crystal  symmetry  system  functional  result
Cs2MgF4  I4/mmm  -  DFT-HSE06  calculated Eg 8.4 eV
Mn2Ti3O8  R-3m  -  DFT-HSE06  calculated direct gap Eg^dir 2.97 eV; theoretical density 4.15 g/cm³; signed distance to the hull of all other phases (positive above) 105 meV/atom
Mn2Al13  P-1  (0 1 0) facet  DFT-r2SCAN  surface formation energy 1.1 J/m2
Sr4RuNbO8  Cmmm  -  PBEsol+DMFT at 600 K  magnetic-ion share of the DMFT DOS at the gap edge where that share is smaller (0 if gapless or if a wide band sets the gap) 73 %